compound  system  theory  remark  result
the aqueous equilibrium [RuF(H2O)5]²⁺ ⇌ [RuF(OH)(H2O)4]⁺ + H⁺  -  r²SCAN-D4/SMD//B3LYP-D4 with no outer waters and a literature proton hydration energy  the same calculation in ωB97M-V/SMD missed its lab check; the method's mean absolute error on like measurements is 4.0 log units  acid dissociation constant (pKa) at 25 °C -2.6
aqueous protolytic equilibrium [Ce(C₆H₅O₂)(H₂O)₇]²⁺ ⇄ [Ce(C₆H₄O₂)(H₂O)₇]⁺ + H⁺  ligand, in any protonation state: catecholate  r²SCAN-D4/SMD//B3LYP-D4 with no outer waters and a literature proton hydration energy  the same calculation in ωB97M-V/SMD missed its lab check; the method's mean absolute error on like measurements is 4.0 log units; Ce's f orbital was held fixed, which can move it by several kJ/mol  acid dissociation constant (pKa) at 25 °C 6.3
aqueous-phase conversion of [WO₂F₃(H₂O)]⁻ to [WO₂F₃(OH)]²⁻ with release of H⁺  -  LC-ωPBE-D3(BJ)/SMD//B3LYP-D4 with no outer waters and a literature proton hydration energy  the same calculation in ωB97M-V/SMD missed its lab check; the method's mean absolute error on like measurements is 4.1 log units  acid dissociation constant (pKa) at 25 °C 8.7
aqueous deprotonation reaction [Y(OH)₂(H₂O)₅]⁺ → [Y(OH)₃(H₂O)₄] + H⁺  -  LC-ωPBE-D3(BJ)/SMD//B3LYP-D4 with no outer waters and a literature proton hydration energy  the same calculation in ωB97M-V/SMD missed its lab check; the method's mean absolute error on like measurements is 4.1 log units  acid dissociation constant (pKa) at 25 °C 14.7
the aqueous equilibrium C2HO4⁻ ⇌ C2O4²⁻ + H⁺  ligand, in any protonation state: oxalate  PBE0-D3(BJ)/SMD//B3LYP-D4 with no outer waters and a literature proton hydration energy  the same calculation in ωB97M-V/SMD missed its lab check; the method's mean absolute error on like measurements is 3.8 log units  acid dissociation constant (pKa) at 25 °C 10.0
aqueous protolytic equilibrium [Fe(C₆H₅O₂)(H₂O)₄]²⁺ ⇄ [Fe(C₆H₄O₂)(H₂O)₄]⁺ + H⁺  ligand, in any protonation state: catecholate  r²SCAN-D4/SMD//B3LYP-D4 with no outer waters and a literature proton hydration energy  the same calculation in ωB97M-V/SMD missed its lab check; the method's mean absolute error on like measurements is 4.0 log units; a ligand is largely a radical, so the oxidation state is only formal  acid dissociation constant (pKa) at 25 °C -6.0
aqueous equilibrium [Ce(C3H3O4)(H2O)7]²⁺ + H2O ⇌ [Ce(C3H2O4)(H2O)8]⁺ + H⁺  ligand, in any protonation state: malonate  r²SCAN-D4/SMD//B3LYP-D4 with 12 explicit outer waters  the same calculation in ωB97M-V/SMD missed its lab check; the method's mean absolute error on like measurements is 2.6 log units; Ce's f orbital was held fixed, which can move it by several kJ/mol  acid dissociation constant (pKa) at 25 °C 1.2
aqueous protolytic equilibrium [AuCl(H₂O)₃]²⁺ ⇄ [AuCl(OH)(H₂O)₂]⁺ + H⁺  -  r²SCAN-D4/SMD//B3LYP-D4 with 12 explicit outer waters  the same calculation in ωB97M-V/SMD missed its lab check; the method's mean absolute error on like measurements is 2.6 log units  acid dissociation constant (pKa) at 25 °C -3.2
formation of [Zn(C₆H₄O₂)(OH)(H₂O)]⁻ from [Zn(C₆H₄O₂)(H₂O)₄] in aqueous solution with release of 2 H₂O and one H⁺  ligand, in any protonation state: catecholate  r²SCAN-D4/SMD//B3LYP-D4 with no outer waters and a literature proton hydration energy  the same calculation in ωB97M-V/SMD missed its lab check; the method's mean absolute error on like measurements is 4.0 log units  acid dissociation constant (pKa) at 25 °C 8.4
aqueous equilibrium [NiCl3(H2O)3]⁻ ⇌ [NiCl3(OH)(H2O)]²⁻ + H2O + H⁺  -  ωB97M-V/C-PCM//B3LYP-D4 with no outer waters and a literature proton hydration energy  the same calculation in ωB97M-V/SMD missed its lab check; a species may have a lower form  acid dissociation constant (pKa) at 25 °C 16.5
aqueous deprotonation reaction [Co(C₂H₇O₇P₂)(H₂O)₄]⁺ → [Co(C₂H₆O₇P₂)(H₂O)₄] + H⁺  ligand, in any protonation state: 1-hydroxyethane-1,1-diphosphonate  ωB97M-V/C-PCM//B3LYP-D4 with no outer waters and a literature proton hydration energy  the same calculation in ωB97M-V/SMD missed its lab check  acid dissociation constant (pKa) at 25 °C -4.2
the aqueous equilibrium [Ce(NH3)(H2O)8]⁴⁺ ⇌ [Ce(NH3)(OH)(H2O)7]³⁺ + H⁺  -  ωB97M-V/SMD//B3LYP-D4 with 12 explicit outer waters  this method missed its lab check; the method's mean absolute error on like measurements is 1.6 log units  acid dissociation constant (pKa) at 25 °C -1.9; standard reaction Gibbs energy at 25 °C -10.7 kJ/mol
aqueous protolytic equilibrium [In(CH₃N₅)(OH)(H₂O)₄]²⁺ ⇄ [In(CH₃N₅)(OH)₂(H₂O)₃]⁺ + H⁺  ligand, in any protonation state: 5-aminotetrazolate  DLPNO-CCSD(T)/CBS//B3LYP-D4 plus ωB97M-V/SMD solvation with no outer waters and a literature proton hydration energy  the same calculation in ωB97M-V/SMD missed its lab check; the method's mean absolute error on like measurements is 4.4 log units  acid dissociation constant (pKa) at 25 °C 4.4
formation of the [As(HPO₄)(OH)₂]⁻ anion by H⁺ release from aqueous [As(H₂PO₄)(OH)₂]  ligand, in any protonation state: phosphate  LC-ωPBE-D3(BJ)/SMD//B3LYP-D4 with no outer waters and a literature proton hydration energy  the same calculation in ωB97M-V/SMD missed its lab check; the method's mean absolute error on like measurements is 4.1 log units  acid dissociation constant (pKa) at 25 °C 2.4
formation of the [AuCl₃(OH)]⁻ anion by H⁺ release from aqueous [AuCl₃(H₂O)]  -  r²SCAN-D4/SMD//B3LYP-D4 with no outer waters and a literature proton hydration energy  the same calculation in ωB97M-V/SMD missed its lab check; the method's mean absolute error on like measurements is 4.0 log units  acid dissociation constant (pKa) at 25 °C -3.8
the aqueous equilibrium [GaCl3(H2O)] ⇌ [GaCl3(OH)]⁻ + H⁺  -  ωB97M-V/C-PCM//B3LYP-D4 with no outer waters and a literature proton hydration energy  the same calculation in ωB97M-V/SMD missed its lab check  acid dissociation constant (pKa) at 25 °C -6.3
[Sn(H₂PO₄)(H₂O)₄]⁺ = [Sn(HPO₄)(H₂O)₃] + H₂O + H⁺ (aqueous)  ligand, in any protonation state: phosphate  PBE0-D3(BJ)/SMD//B3LYP-D4 with 12 explicit outer waters  the same calculation in ωB97M-V/SMD missed its lab check; the method's mean absolute error on like measurements is 2.2 log units  acid dissociation constant (pKa) at 25 °C -0.4
the aqueous equilibrium [Ge(H3SiO4)(OH)4]⁻ ⇌ [Ge(H2SiO4)(OH)4]²⁻ + H⁺  ligand, in any protonation state: silicate  ωB97M-V/C-PCM//B3LYP-D4 with no outer waters and a literature proton hydration energy  the same calculation in ωB97M-V/SMD missed its lab check  acid dissociation constant (pKa) at 25 °C 19.8
aqueous protolytic equilibrium [Mo(OH)(H₂O)₅]²⁺ ⇄ [Mo(OH)₂(H₂O)₄]⁺ + H⁺  -  ωB97M-V/SMD//B3LYP-D4 with no outer waters and a literature proton hydration energy  this method missed its lab check; the method's mean absolute error on like measurements is 4.1 log units  acid dissociation constant (pKa) at 25 °C 1.5; standard reaction Gibbs energy at 25 °C 8.4 kJ/mol
the aqueous equilibrium [Fe(OH)3(H2O)3] ⇌ [Fe(OH)4]⁻ + 2 H2O + H⁺  -  LC-ωPBE-D3(BJ)/SMD//B3LYP-D4 with no outer waters and a literature proton hydration energy  the same calculation in ωB97M-V/SMD missed its lab check; the method's mean absolute error on like measurements is 4.1 log units  acid dissociation constant (pKa) at 25 °C 1.3
formation of the [Si(H₂SiO₄)(OH)₃]⁻ anion by H⁺ release from aqueous [Si(H₃SiO₄)(OH)₃]  ligand, in any protonation state: silicate  PBE0-D3(BJ)/SMD//B3LYP-D4 with no outer waters and a literature proton hydration energy  the same calculation in ωB97M-V/SMD missed its lab check; the method's mean absolute error on like measurements is 4.1 log units  acid dissociation constant (pKa) at 25 °C 11.9
formation of the [HfF₂(OH)₃(H₂O)]⁻ anion by H⁺ release from aqueous [HfF₂(OH)₂(H₂O)₂]  -  LC-ωPBE-D3(BJ)/SMD//B3LYP-D4 with no outer waters and a literature proton hydration energy  the same calculation in ωB97M-V/SMD missed its lab check; the method's mean absolute error on like measurements is 4.1 log units  acid dissociation constant (pKa) at 25 °C 8.9
aqueous protolytic equilibrium [Mn(NH₃)₂(H₂O)₄]²⁺ ⇄ [Mn(NH₃)₂(OH)(H₂O)₃]⁺ + H⁺  -  r²SCAN-D4/SMD//B3LYP-D4 with 12 explicit outer waters  the same calculation in ωB97M-V/SMD missed its lab check; the method's mean absolute error on like measurements is 2.6 log units  acid dissociation constant (pKa) at 25 °C 5.5
formation of the [GaF₃(OH)(H₂O)₂]⁻ anion by H⁺ release from aqueous [GaF₃(H₂O)₃]  -  PBE0-D3(BJ)/SMD//B3LYP-D4 with no outer waters and a literature proton hydration energy  the same calculation in ωB97M-V/SMD missed its lab check; the method's mean absolute error on like measurements is 4.1 log units  acid dissociation constant (pKa) at 25 °C 8.7